{"compound": "the Cu vacancy on Al/Cu-terminated D513 Cu2Al3(11-20)", "system": "ideal cut", "method": "PBEsol + transition-state theory with r2SCAN vibrations", "remark": "the same calculation in r2SCAN missed its lab check on pure metals' adatoms; this ideal face wouldn't be stable in equilibrium", "log10 of the defect's own diffusion coefficient in cm²/s at 300 °C (across [001])": -11.3, "log10 of the surface mass-transport diffusivity δD in cm³/s at 100 °C (across [001], stoichiometric crystal)": -30.1, "log10 of the surface mass-transport diffusivity δD in cm³/s at 300 °C (across [001], stoichiometric crystal)": -22.6, "log10 of the surface mass-transport diffusivity δD in cm³/s at 400 °C (across [001], stoichiometric crystal)": -20.5}
{"compound": "the Ta adatom on Si-terminated CuAl2-type Ta2Si(211)", "system": "ideal cut", "method": "RPBE + transition-state theory with r2SCAN vibrations", "remark": "the same calculation in r2SCAN missed its lab check on pure metals' adatoms; its lowest form is Ta on Si's site plus Si adatom; another, rearranged cut of this plane is lower; this ideal face wouldn't be stable in equilibrium", "log10 of the defect's own diffusion coefficient in cm²/s at 300 °C (along [-111])": -13.6, "log10 of the surface mass-transport diffusivity δD in cm³/s at 100 °C (along [-111], stoichiometric crystal)": -41.8, "log10 of the surface mass-transport diffusivity δD in cm³/s at 300 °C (along [-111], stoichiometric crystal)": -30.9, "log10 of the surface mass-transport diffusivity δD in cm³/s at 400 °C (along [-111], stoichiometric crystal)": -27.9}